| crystal | space group | method | result | expt. |
|---|---|---|---|---|
| Bi4Ti3O12 | Aea2 | r²SCAN shifted to the HSE06 gap+SOC | refractive index in the long-wavelength limit 2.41; optical dielectric constant 5.81; refractive index at 589 nm 2.51; optical birefringence (λ → ∞) 0.046; birefringence value (Δn) at λ = 589 nm 0.059; Abbe number (νd) 19 | Bi4Ti3O12 (phase not stated): refractive index 2.6725 (at 589 nm) |
| KMoO3F | #11 | r²SCAN shifted to the HSE06 gap | refractive index in the long-wavelength limit 1.85; optical dielectric constant 3.44; refractive index at 589 nm 1.90; optical birefringence (λ → ∞) 0.147; birefringence value (Δn) at λ = 589 nm 0.162; Abbe number (νd) 26 | - |
| C22H36CdN6O10S4 | #2 | r²SCAN+rVV10 shifted to the HSE06 gap | refractive index in the long-wavelength limit 1.78; optical dielectric constant 3.17; refractive index at 589 nm 1.83; optical birefringence (λ → ∞) 0.222; birefringence value (Δn) at λ = 589 nm 0.271; Abbe number (νd) 20 | - |
| BaAsH | #11 | r²SCAN+rVV10 shifted to the HSE06 gap | refractive index in the long-wavelength limit 2.53; optical dielectric constant 6.38; refractive index at 589 nm 2.86; optical birefringence (λ → ∞) 0.077; birefringence value (Δn) at λ = 589 nm 0.087; direct-transition absorption onset at α = 1 × 10⁴ cm⁻¹ 1.67 eV | - |